Pb₅S₃Se₂ [I4/mmm, no. 139], (110)-oriented surface, 6.0 Å thick film; rev-vdW-DF2 (remark: doubtful: it includes the strain energy of another functional's geometry); surface energy per unit area: 0.3 J m⁻²
pilsenite (Bi₄Te₃), (11-20)-oriented surface, 9.0 Å thick film; PET-OMAD-S+D3(BJ) (machine-learned potential); surface energy per unit area: 0.8 J m⁻²
Al₃RhNb₂ [P6₃/mmc, no. 194], (10-10)-oriented surface, 13.5 Å thick film; r2SCAN; surface energy per unit area: 2.0 J m⁻²
PtPdGe [P4/nmm, no. 129], (100)-oriented surface, 7.7 Å thick film; HSE06 (remark: doubtful: it includes the strain energy of another functional's geometry); surface energy per unit area: 1.4 J m⁻²
AlCoFe₄ [P4/mmm, no. 123], (101)-oriented surface, 10.7 Å thick film; EAM (force field); surface energy per unit area: 1.7 J m⁻²
Li2TlAsS4 [I-42m], (100) surface, 13.2 Å film; rev-vdW-DF2 (remark: doubtful: it includes the strain energy of another functional's geometry); surface energy per unit area: 0.4 J m⁻²
PtPdNi2 [R3m], (11-20) surface, 8.0 Å film; SevenNet-0 (machine-learned potential); surface energy per unit area: 1.8 J m⁻²
Pt₂Te [P6₃/mmc, no. 194], (0001)-oriented surface, 13.0 Å thick film; rVV10; surface energy per unit area: 2.0 J m⁻²
Sc2GeN [P63/mmc], (10-10) surface, 13.9 Å film; r2SCAN (remark: doubtful: the cell's symmetry or starting geometry may have kept it from a lower structure); surface energy per unit area: 1.9 J m⁻²
TaHfCN [R-3m, no. 166], (11-20)-oriented surface, 7.9 Å thick film; HSE06 (remark: doubtful: it includes the strain energy of another functional's geometry); surface energy per unit area: 3.2 J m⁻²
Zr₃Te [P4/mmm, no. 123], (110)-oriented surface, 5.2 Å thick film; HISS (remark: doubtful: it includes the strain energy of another functional's geometry); surface energy per unit area: 1.4 J m⁻²
HfTa2NbN4 [P3m1], (11-20) surface, 7.5 Å film; mBEEF (remark: doubtful: it includes the strain energy of another functional's geometry); surface energy per unit area: 2.4 J m⁻²